Computed values

yavapaiite-type ZrBaP2O8
functional: rMS-RPBEl
formation energy: -2.77 eV/atom

Sn2Pb2Se3Te in Pmmm
functional: DFT-HSE06
formation energy: -0.45 eV/atom

Tl2SnTe in I-42d
functional: SevenNet-0 (machine-learned potential)
formation energy: -0.01 eV/atom

La4Te3SeS2 in Pm
functional: HSE06+D3(BJ)
formation energy: -1.94 eV/atom

Pb8S3SeTe4 in R-3m
functional: DFT-HSE06
remark: doubtful: it includes the strain energy of another functional's geometry
formation energy: -0.50 eV/atom

ScZrLiZn in P4mm
functional: DFT-HSE06
remark: doubtful: it includes the strain energy of another functional's geometry
formation energy: -0.02 eV/atom

IrV2C in R3m
functional: RPA@PBEsol
remark: doubtful: it includes the strain energy of another functional's geometry
formation energy: -0.54 eV/atom

Zn5Se3Te2 in R3m
functional: optB86b-vdW
remark: doubtful: it includes the strain energy of another functional's geometry
formation energy: -0.54 eV/atom